First-principles data

1. Ag3Sc3ZrSe8 (R-3m, no. 166): r²SCAN silver 4d occupation number per atom 9.9, DOS-weighted average of E − E_VBM over occupied Ag 4d states -3.27 eV, scandium 3d occupation number per atom 1.6, zirconium 4d occupation number per atom 2.6, selenium 4p occupation number per atom 4.8, DOS-weighted average of E − E_VBM over occupied Se 4p states -2.68 eV
2. Pd3Sb2Se2 (C2/m, no. 12): r²SCAN palladium 4d occupation number per atom 9.1, occupied Pd 4d band centre relative to EF -3.57 eV, antimony 5s occupation number per atom 1.8, occupied Sb 5s band centre relative to EF -9.34 eV, antimony 5p occupation number per atom 3.0, occupied Sb 5p band centre relative to EF -3.62 eV
3. CsEuAt3 (Cmcm, no. 63): r2SCAN+rVV10 cesium 5p occupation number per atom 6.0, DOS-weighted average of E − E_VBM over occupied Cs 5p states -9.81 eV, europium 5d occupation number per atom 1.3, DOS-weighted average of E − E_VBM over occupied Eu 5d states -4.78 eV, europium 4f occupation number per atom 7.0, DOS-weighted average of E − E_VBM over occupied Eu 4f states -0.07 eV
4. Ba2Zn2GeSi (P4mm, no. 99): r²SCAN barium 5p occupation number per atom 6.0, occupied Ba 5p band centre relative to EF -13.96 eV, zinc 3d occupation number per atom 10, occupied Zn 3d band centre relative to EF -7.43 eV, germanium 4s occupation number per atom 1.7, occupied Ge 4s band centre relative to EF -8.13 eV
5. BaTi2F10 (C2/c, no. 15): r²SCAN barium 5p occupation number per atom 6.0, DOS-weighted average of E − E_VBM over occupied Ba 5p states -8.25 eV, titanium 3d occupation number per atom 1.7, DOS-weighted average of E − E_VBM over occupied Ti 3d states -2.86 eV, fluorine 2p occupation number per atom 5.6, DOS-weighted average of E − E_VBM over occupied F 2p states -1.71 eV
6. AgPtF4 (I4/mcm, no. 140): r²SCAN silver 4d occupation number per atom 9.9, DOS-weighted average of E − E_VBM over occupied Ag 4d states -0.89 eV, platinum 5d occupation number per atom 7.8, DOS-weighted average of E − E_VBM over occupied Pt 5d states -2.78 eV, fluorine 2p occupation number per atom 5.6, DOS-weighted average of E − E_VBM over occupied F 2p states -4.71 eV
7. La2Pd6Zn (P-3m1, no. 164): r²SCAN zinc 3d occupation number per atom 10, occupied Zn 3d band centre relative to EF -7.22 eV
8. BaCo2In9 (P6/mmm, no. 191): r²SCAN barium 5p occupation number per atom 6.0, occupied Ba 5p band centre relative to EF -14.65 eV, cobalt 3d occupation number per atom 8.1, occupied Co 3d band centre relative to EF -1.49 eV, indium 5s occupation number per atom 1.1, occupied In 5s band centre relative to EF -5.60 eV
9. Y3Pd2Au (P21/m, no. 11): r²SCAN yttrium 4d occupation number per atom 2.0, occupied Y 4d band centre relative to EF -2.23 eV, palladium 4d occupation number per atom 9.3, occupied Pd 4d band centre relative to EF -3.34 eV, gold 5d occupation number per atom 9.5, occupied Au 5d band centre relative to EF -5.39 eV
10. Ba(SCN)Cl·H2O (Pnma, no. 62): r2SCAN+rVV10 barium 5p occupation number per atom 6.0, DOS-weighted average of E − E_VBM over occupied Ba 5p states -10.59 eV, carbon 2p occupation number per atom 2.1, DOS-weighted average of E − E_VBM over occupied C 2p states -3.44 eV, oxygen 2p occupation number per atom 5.1, DOS-weighted average of E − E_VBM over occupied O 2p states -3.84 eV
11. low-temperature trivanadium pentoxide: r2SCAN+U vanadium 3d occupation number per atom 3.1, DOS-weighted average of E − E_VBM over occupied V 3d states -3.13 eV, oxygen 2p occupation number per atom 5.0, DOS-weighted average of E − E_VBM over occupied O 2p states -4.77 eV
12. Mn5NiRh4 (P4/mmm, no. 123): r²SCAN manganese 3d occupation number per atom 5.5, occupied Mn 3d band centre relative to EF -2.61 eV, nickel 3d occupation number per atom 8.8, occupied Ni 3d band centre relative to EF -2.53 eV, rhodium 4d occupation number per atom 8.4, occupied Rh 4d band centre relative to EF -2.58 eV
13. ZrTaSn (I4/mmm, no. 139): r²SCAN tin 5p occupation number per atom 3.0, occupied Sn 5p band centre relative to EF -2.91 eV
14. SrMo3O6(PO4)2 (P21/m, no. 11): r2SCAN+U molybdenum 4d occupation number per atom 3.5, DOS-weighted average of E − E_VBM over occupied Mo 4d states -4.99 eV, phosphorus 3p occupation number per atom 1.0, DOS-weighted average of E − E_VBM over occupied P 3p states -6.69 eV, oxygen 2p occupation number per atom 4.9, DOS-weighted average of E − E_VBM over occupied O 2p states -4.04 eV
15. Ba(OH)Cl·2H2O (P4/nmm, no. 129): r2SCAN+rVV10 barium 5p occupation number per atom 6.0, DOS-weighted average of E − E_VBM over occupied Ba 5p states -10.29 eV, oxygen 2p occupation number per atom 5.1, DOS-weighted average of E − E_VBM over occupied O 2p states -2.63 eV, hydrogen 1s occupation number per atom 0.4, DOS-weighted average of E − E_VBM over occupied H 1s states -5.96 eV
16. YNiSb (F-43m): r²SCAN yttrium 4d occupation number per atom 2.3, DOS-weighted average of E − E_VBM over occupied Y 4d states -2.58 eV, nickel 3d occupation number per atom 9.0, DOS-weighted average of E − E_VBM over occupied Ni 3d states -1.76 eV, antimony 5s occupation number per atom 1.5, DOS-weighted average of E − E_VBM over occupied Sb 5s states -9.92 eV
17. Ni3Cu13 (Amm2, no. 38): r²SCAN nickel 3d occupation number per atom 9.0, occupied Ni 3d band centre relative to EF -1.49 eV, copper 3d occupation number per atom 9.8, occupied Cu 3d band centre relative to EF -3.03 eV
18. CsCaAsO4 (P21/m): r²SCAN cesium 5p occupation number per atom 5.9, DOS-weighted average of E − E_VBM over occupied Cs 5p states -6.20 eV, arsenic 4s occupation number per atom 0.5, DOS-weighted average of E − E_VBM over occupied As 4s states -7.43 eV, arsenic 4p occupation number per atom 1.2, DOS-weighted average of E − E_VBM over occupied As 4p states -3.81 eV
19. Nb6RuZn (I4/mmm, no. 139): r²SCAN niobium 4d occupation number per atom 4.3, occupied Nb 4d band centre relative to EF -1.95 eV, ruthenium 4d occupation number per atom 7.3, occupied Ru 4d band centre relative to EF -2.66 eV, zinc 3d occupation number per atom 9.9, occupied Zn 3d band centre relative to EF -7.31 eV
20. BaCaAuBi (F-43m): r2SCAN+rVV10 bismuth 6p occupation number per atom 4.7, DOS-weighted average of E − E_VBM over occupied Bi 6p states -1.58 eV
21. K2BiMoO4(PO4) (Ibca, no. 73): r²SCAN potassium 3p occupation number per atom 6.0, DOS-weighted average of E − E_VBM over occupied K 3p states -11.42 eV, bismuth 6s occupation number per atom 1.9, DOS-weighted average of E − E_VBM over occupied Bi 6s states -7.38 eV, bismuth 6p occupation number per atom 1.2, DOS-weighted average of E − E_VBM over occupied Bi 6p states -4.13 eV
22. Y2Pd3AlGe4 (P-4m2, no. 115): r²SCAN germanium 4s occupation number per atom 1.3, occupied Ge 4s band centre relative to EF -9.17 eV, germanium 4p occupation number per atom 2.9, occupied Ge 4p band centre relative to EF -3.62 eV
23. Sc2CrRu5B2 (P4/mbm): r²SCAN scandium 3d occupation number per atom 1.8, occupied Sc 3d band centre relative to EF -2.26 eV, chromium 3d occupation number per atom 5.0, occupied Cr 3d band centre relative to EF -2.48 eV, ruthenium 4d occupation number per atom 7.3, occupied Ru 4d band centre relative to EF -2.65 eV
24. Y6Bi5Sb (C2/m, no. 12): r2SCAN+rVV10 yttrium 4d occupation number per atom 1.9, bismuth 6s occupation number per atom 1.6, occupied Bi 6s band centre relative to EF -10.83 eV, bismuth 6p occupation number per atom 3.9, occupied Bi 6p band centre relative to EF -2.29 eV, antimony 5s occupation number per atom 1.5
25. MnScGaS4 (Pnma): r²SCAN sulfur 3p occupation number per atom 4.8, DOS-weighted average of E − E_VBM over occupied S 3p states -3.10 eV
26. Y2PtSb (Amm2): r2SCAN+rVV10 antimony 5p occupation number per atom 3.8, occupied Sb 5p band centre relative to EF -3.39 eV
27. Sc2O(TeO3)2 (C2/c): r²SCAN oxygen 2p occupation number per atom 5.0, DOS-weighted average of E − E_VBM over occupied O 2p states -2.61 eV
28. C18H15IO2S (P21, no. 4): r2SCAN+rVV10 carbon 2p occupation number per atom 2.8, DOS-weighted average of E − E_VBM over occupied C 2p states -4.96 eV, hydrogen 1s occupation number per atom 0.7, DOS-weighted average of E − E_VBM over occupied H 1s states -5.74 eV, oxygen 2p occupation number per atom 4.4, DOS-weighted average of E − E_VBM over occupied O 2p states -4.19 eV
29. FePd4Zn (P4/mmm, no. 123): r²SCAN iron 3d occupation number per atom 6.4, occupied Fe 3d band centre relative to EF -3.90 eV, palladium 4d occupation number per atom 9.4, occupied Pd 4d band centre relative to EF -2.82 eV, zinc 3d occupation number per atom 10, occupied Zn 3d band centre relative to EF -7.14 eV
30. Tl3La2NpTe6 (C2/m, no. 12): r2SCAN+rVV10 thallium 6s occupation number per atom 1.9, DOS-weighted average of E − E_VBM over occupied Tl 6s states -4.90 eV, thallium 6p occupation number per atom 1.0, lanthanum 5d occupation number per atom 1.8, lanthanum 4f occupation number per atom 0.2, DOS-weighted average of E − E_VBM over occupied La 4f states -1.47 eV
31. Ba12Pd5O2 (C2/m, no. 12): r²SCAN barium 5p occupation number per atom 6.0, occupied Ba 5p band centre relative to EF -14.31 eV, palladium 4d occupation number per atom 9.7, occupied Pd 4d band centre relative to EF -2.84 eV, oxygen 2p occupation number per atom 5.3, occupied O 2p band centre relative to EF -3.99 eV
32. Y2Cu2Si (C2/c, no. 15): r²SCAN yttrium 4d occupation number per atom 2.2, occupied Y 4d band centre relative to EF -2.26 eV, copper 3d occupation number per atom 9.7, occupied Cu 3d band centre relative to EF -3.63 eV, silicon 3p occupation number per atom 3.4, occupied Si 3p band centre relative to EF -3.07 eV